With DFT-r2SCAN, we obtain for Cu5Mg7La in Imm2 a hyperbolic bandwidth of 0.00 eV and an interband ε2 averaged over 800–2500 nm of 55. With DFT-r2SCAN, we obtain for Cu5Te6 in C2/m a hyperbolic bandwidth of 0.00 eV and an interband ε2 averaged over 800–2500 nm of 52. With DFT-r2SCAN, we obtain for tetragonal Ni3Ta a hyperbolic bandwidth of 0.00 eV and an interband ε2 averaged over 800–2500 nm of 18. Calculations on Y6Sb5S in C2/m with r2SCAN+rVV10 yield a hyperbolic bandwidth of 0.00 eV and an interband ε2 averaged over 800–2500 nm of 3.7. With DFT-r2SCAN, we obtain for AuHfGe2 in P4/nmm a hyperbolic bandwidth of 0.00 eV and an interband ε2 averaged over 800–2500 nm of 46. With DFT-r2SCAN, we obtain for Au6Mg5Y in P2/m a hyperbolic bandwidth of 0.00 eV and an interband ε2 averaged over 800–2500 nm of 53. With DFT-r2SCAN, we obtain for Pd5Sb2 in C2/m a hyperbolic bandwidth of 0.00 eV and an interband ε2 averaged over 800–2500 nm of 34. With DFT-r2SCAN, we obtain for SnPt2MgBa in I-4m2 a hyperbolic bandwidth of 0.00 eV and an interband ε2 averaged over 800–2500 nm of 31. Calculations on Ca5Ga4 in C2/m with DFT-r2SCAN yield a hyperbolic bandwidth of 0.00 eV and an interband ε2 averaged over 800–2500 nm of 26. Calculations on RhMg2Ge2 in C2/m with DFT-r2SCAN yield a hyperbolic bandwidth of 0.00 eV and an interband ε2 averaged over 800–2500 nm of 29. Calculations on CaMg3Ni2 in P6/mmm with DFT-r2SCAN yield a hyperbolic bandwidth of 0.00 eV and an interband ε2 averaged over 800–2500 nm of 25. Calculations on Bi2LaO4Se in P4/mmm with DFT-r2SCAN yield a hyperbolic bandwidth of 0.22 eV and an interband ε2 averaged over 800–2500 nm of 4.1. Calculations on Ga4Pt3IrLa2 in P-4m2 with DFT-r2SCAN yield a hyperbolic bandwidth of 0.00 eV and an interband ε2 averaged over 800–2500 nm of 39. Calculations on Ga4AuBa2Ge3 in P-4m2 with DFT-r2SCAN yield a hyperbolic bandwidth of 0.00 eV and an interband ε2 averaged over 800–2500 nm of 34. Calculations on NiCo2Fe in I-4m2 with DFT-r2SCAN yield a hyperbolic bandwidth of 0.00 eV and an interband ε2 averaged over 800–2500 nm of 27. With DFT-r2SCAN, we obtain for In2Pd4YBa in P-6m2 a hyperbolic bandwidth of 0.00 eV and an interband ε2 averaged over 800–2500 nm of 26.